DFT results

Formula; Case; Theory; Remark; net atomic charge on the attacked Ti (Bader) [e]; Bader charge q(O) of the leaving atom [e]; Bader effective charge of the O atom originating from the molecule [e]; q_Bader(transferred H) [e]
amorphous TiSi2O6; reaction Ti-O + H2O → Ti-OH + H-O of one molecule with one Ti-O bond, at one 2.18 Å bond picked for a low transition state and for a low product, with the attacked Ti bonded to 6 O, and the leaving O to 3 Ti at angles of 92° and 98° to the bond, with the molecule beside it, before it reacts; r2SCAN+rVV10; "a learned potential made the glass; other bonds change too"; 2.29; -1.09; -1.32; 0.68
vitreous TiO2; reaction Ti-O + H2O → Ti-OH + H-O of one molecule with one Ti-O bond, initial state with the molecule next to one 1.88 Å bond chosen for a low-lying saddle point, target Ti bound to 5 O, departing O bound to 3 Ti at 101° and 127° from the bond; r2SCAN+rVV10; "a learned potential made the glass; other bonds change too"; 2.32; -1.16; -1.30; 0.68